DFT results

| crystal | symmetry | case | functional | remark | result |
|---|---|---|---|---|---|
| W5Cr4 | I4/mmm | - | LDA | - | density of states within about 0.2 eV of the Fermi level 0.588 states/eV per atom |
| Ca8Co | Fm-3m | - | HSE06 | doubtful | density of states within about 0.2 eV of the Fermi level 0.583 states/eV per atom |
| Sc3O | P63/mcm | - | HSE12s+SOC | - | density of states within about 0.2 eV of the Fermi level 0.664 states/eV per atom |
| HfTiCSi | R3m | - | SCAN | - | density of states within about 0.2 eV of the Fermi level 0.390 states/eV per atom; mean Fermi velocity 5.049 10⁵ m/s |
| Cs2TcF6 | P-3m1 | - | LDA | - | density of states within about 0.2 eV of the Fermi level 1.778 states/eV per atom |
| Nb2MoAs6 | C222 | - | optB88-vdW | - | density of states within about 0.2 eV of the Fermi level 0.474 states/eV per atom |
| TaSn2Se6 | C2/m | - | LDA | - | density of states within about 0.2 eV of the Fermi level 0.230 states/eV per atom |
| Zr3S3Se2Te | P3m1 | cell parameters taken from Ti3S3Se2Te | HSE06+D3(BJ) | - | density of states within about 0.2 eV of the Fermi level 0.308 states/eV per atom |